DFT results

Compound, Symmetry, System, Theory, Remark, Result
HfZrN2, Pmmn, +1% biaxial strain in the (001) plane, PBEsol, -, strain energy Es 4.147 meV per atom; avg. in-plane stress (+ = tension) 5.699 GPa
trigonal CaMg2Bi2, No. 164, -4.5% strain applied along the [11-20] axis, WC, -, strain energy Es 11.72 meV per atom; uniaxial stress σ (positive in tension) -2.765 GPa
monoclinic MnCoGeSi, No. 4, +2% (001) biaxial strain, MACE-MPA-0 (machine-learned potential), -, strain energy Es 8.232 meV per atom; avg. in-plane stress (+ = tension) 5.297 GPa
HfSSe, -, "atomically thin sheet, biaxial strain ε∥ = -1%", PBEsol, -, strain energy Es 2.468 meV per atom; mean in-plane stress (σxx + σyy)/2 (negative in compression) -0.984 N/m
ThCr2Si2-type BaPd2As2, -, "ε_biax = +3.6% in the (001) plane, all other strains zero", PET-MAD-S 1.6 (machine-learned potential), -, strain energy Es 25.78 meV per atom; avg. in-plane stress (+ = tension) 4.856 GPa
monoclinic BiSb3SeTe5, No. 8, -2% (001) biaxial strain, rev-vdW-DF2, doubtful: it relaxed to a cell whose proportions differ from the given one's by over 8%, strain energy Es 5.762 meV per atom; avg. in-plane stress (+ = tension) -1.454 GPa
monoclinic Cu7In3, No. 5, -2% strain applied along the [010] axis, PET-OMAD-S (machine-learned potential), -, strain energy Es 1.908 meV per atom; uniaxial stress σ (positive in tension) -1.972 GPa
AgCuAl2, P-6m2, -1% biaxial strain in the (0001) plane, PET-MAD-S 1.6 (machine-learned potential), -, strain energy Es 1.644 meV per atom; avg. in-plane stress (+ = tension) -1.811 GPa
SnGeSi10, Cm, +2.25% shear strain between [001] and [010], PBE, -, strain energy Es 1.993 meV per atom; τ 1.298 GPa
tetragonal TbRhSi3, No. 107, +1.5% (001) biaxial strain, CHGNet 0.3.0 (machine-learned potential), -, strain energy Es 2.014 meV per atom; avg. in-plane stress (+ = tension) 1.170 GPa
hexagonal VMoN2, No. 187, +1.5% strain applied along the [11-20] axis, MACE-MPA-0 (machine-learned potential), -, strain energy Es 2.483 meV per atom; uniaxial stress σ (positive in tension) 5.619 GPa
trigonal TaNbCN, No. 156, +1.2% (11-20) biaxial strain, PET-OMat-S (machine-learned potential), -, strain energy Es 2.694 meV per atom; avg. in-plane stress (+ = tension) 2.900 GPa
orthorhombic Cu3Ni3In2Sb2, No. 25, -1.2% (001) biaxial strain, PET-MAD-S 1.6 (machine-learned potential), -, strain energy Es 2.530 meV per atom; avg. in-plane stress (+ = tension) -2.109 GPa
In3GaSe3S, P3m1, +1% biaxial strain in the (0001) plane, PBE+D3(BJ), -, strain energy Es 1.246 meV per atom; avg. in-plane stress (+ = tension) 0.813 GPa
monoclinic LiPS3, No. 12, +2% strain applied along the [010] axis, PBE, -, strain energy Es 0.332 meV per atom; uniaxial stress σ (positive in tension) 0.363 GPa
rhombohedral Ge7Si3, No. 160, -0.5% (11-20) biaxial strain, SevenNet-l3i5 (machine-learned potential), -, strain energy Es 0.458 meV per atom; avg. in-plane stress (+ = tension) -0.647 GPa
1T-tin(IV) sulfide, -, -0.5% (0001) biaxial strain, MACE-MPA-0+D3(BJ) (machine-learned potential), -, strain energy Es 0.631 meV per atom; avg. in-plane stress (+ = tension) -0.925 GPa
monoclinic NiAl7, No. 12, -1.5% (001) biaxial strain, r²SCAN, -, strain energy Es 4.244 meV per atom; avg. in-plane stress (+ = tension) -3.335 GPa
tetragonal CuFe7C2, No. 123, "ε_biax = -1.5% in the (001) plane, all other strains zero", PET-OMat-S (machine-learned potential), -, strain energy Es 8.035 meV per atom; avg. in-plane stress (+ = tension) -8.396 GPa
LaY2ScO6, R3, -1% uniaxial strain along [11-20], MACE-MPA-0 (machine-learned potential), -, strain energy Es 0.759 meV per atom; uniaxial stress σ (positive in tension) -1.657 GPa
tetragonal CrFeGa2, No. 123, +1.6% strain applied along the [110] axis, MACE-MPA-0 (machine-learned potential), -, strain energy Es 1.511 meV per atom; uniaxial stress σ (positive in tension) 2.212 GPa
cubic C (carbon), No. 227, +1.5% strain applied along the [001] axis, non-SCC DFTB (tight binding), -, strain energy Es 4.213 meV per atom; uniaxial stress σ (positive in tension) 15.80 GPa
4H-silicon, -, +3% (11-20) biaxial strain, CHGNet 0.3.0 (machine-learned potential), -, strain energy Es 9.940 meV per atom; avg. in-plane stress (+ = tension) 2.063 GPa
orthorhombic Ta2Nb3C2N3, No. 38, "ε_biax = +3.6% in the (001) plane, all other strains zero", MACE-MPA-0 (machine-learned potential), -, strain energy Es 66.15 meV per atom; avg. in-plane stress (+ = tension) 23.91 GPa